DFT results

Compound; Symmetry; Case; lab value; Method; Result
B1 LiF; -; silver replacing lithium, on 1 of 16 sublattice sites; undoped LiF (NaCl structure, Fm-3m): band gap = 13.6 eV; revPBE+D3(BJ); "calculated widest band gap in the vicinity of the Fermi level 4.333 eV; calculated E_LUMO − E_HOMO 4.333 eV"
hexagonal C2 Si1 Ti1; P6_3mc; -; -; optB88-vdW; me* 0.69 mₑ